Computed values

formula & space group & case & functional & remark & quadrupole coupling eQVzz/h of ²⁷Al [MHz] & net spin on the atom (in its Voronoi cell) [electrons] \\
\hline
wurtzite aluminum nitride & P63mc & Os on the Al site (OsAl), charge -2, spin 3/2, about C3v symmetry, nucleus: Al with 4 N at 1.83 to 1.91 Å, 3.36 Å from the atom with the most spin, mean of 3 alike & r²SCAN on HSE06 geometries & - & -4.59 & 0.012 \\
θ-aluminium oxide & C2/m & complex of N on the O site and an Al-site vacancy (NO–VAl), charge -1, spin 1/2, on the Al site with 4 O at a mean 1.77 Å and the O site with 3 Al at a mean 1.79 Å, about C1 symmetry, nucleus: Al with 5 O at 1.79 to 2.06 Å, part of the defect, 4.82 Å from the atom with the most spin & PBEsol on HSE06 geometries & this charge is never the stable one & -13.0 & 0.000 \\